Calculated properties

Formula & System & Theory & Remark & ΔH(298 K) of reaction [eV] \\
\hline
reaction MoCp(CO)2(NO)(g) + 3/2 N2H4(g) → Mo(s) + 4 HCN(g) + 3 CO(g) + 7/2 H2(g) & - & CCSD(T) with measured sublimation enthalpies & - & 2.62 \\
reaction Ru(cymene)(chd)(g) + 8 N2H4(g) → Ru(s) + 16 HCN(g) + 19 H2(g) & chd: 1,3-cyclohexadiene, cymene: p-cymene & ωB97M(2) with measured sublimation enthalpies & the same calculation in ωB97M-V missed its lab check & 13.77 \\